Calculated properties

MS-B86bl gives YFe<sub>4</sub>Si<sub>2</sub>(1 0 0) surface (space group No. 136) (10.5 Å film) (remark: doubtful: it includes the strain energy of another functional's geometry) a γ<sub>surf</sub> of 2.0 J m⁻².

SevenNet-0 (machine-learned potential) predicts that Zr<sub>2</sub>MoB<sub>6</sub>(10-10) surface (space group No. 191) (18.6 Å film) has a γ<sub>surf</sub> of 2.5 J m⁻².

DFT-PBEsol predicts that HgZn<sub>4</sub>STe<sub>4</sub>(1 0 0) surface (space group No. 44) (8.5 Å film) has a γ<sub>surf</sub> of 0.3 J m⁻².

r2SCAN+rVV10 gives Co<sub>6</sub>BSn<sub>2</sub>(1 1 1) surface (space group No. 225) (17.2 Å film) (remark: doubtful: it includes the strain energy of another functional's geometry) a γ<sub>surf</sub> of 1.6 J m⁻².

SOGGA predicts that Nb<sub>3</sub>Ga<sub>2</sub>C(0 0 1) surface (space group No. 213) (7.0 Å film) (remark: doubtful: it includes the strain energy of another functional's geometry) has a γ<sub>surf</sub> of 2.9 J m⁻².

r2SCAN+SOC gives Ag<sub>2</sub>ZnSiS<sub>4</sub>(1 1 0) surface (space group No. 31) (10.0 Å film) (remark: doubtful: it includes the strain energy of another functional's geometry) a γ<sub>surf</sub> of 0.3 J m⁻².

DFT-r2SCAN predicts that BaCaZnAs<sub>2</sub>(1 1 0) surface (space group No. 36) (8.4 Å film) (remark: doubtful: it includes the strain energy of another functional's geometry) has a γ<sub>surf</sub> of 0.9 J m⁻².

r2SCAN+rVV10 predicts that Ni<sub>2</sub>GaS<sub>3</sub>(0 1 0) surface (space group No. 9) (5.4 Å film) has a γ<sub>surf</sub> of 0.8 J m⁻².

DFT-HSE06 predicts that Ca<sub>2</sub>ZnGa<sub>6</sub>(1 1 0) surface (space group No. 12) (15.1 Å film) (remark: doubtful: it includes the strain energy of another functional's geometry) has a γ<sub>surf</sub> of 0.8 J m⁻².

DFT-r2SCAN gives PbSn<sub>2</sub>S<sub>2</sub>Se(1 1 0) surface (space group No. 36) (17.0 Å film) (remark: doubtful: the cells may differ in a second way, such as a distortion that only some of them made, so their differences needn't come from the stated change) a γ<sub>surf</sub> of 0.0 J m⁻².

DFT-HSE06 gives CoCuSnBi(11-20) surface (space group No. 156) (8.1 Å film) (remark: doubtful: it includes the strain energy of another functional's geometry) a γ<sub>surf</sub> of 1.1 J m⁻².

HISS+SOC gives InAl<sub>4</sub>Sb<sub>5</sub>(1 0 0) surface (space group No. 82) (19.7 Å film) (remark: doubtful: it includes the strain energy of another functional's geometry) a γ<sub>surf</sub> of 1.1 J m⁻².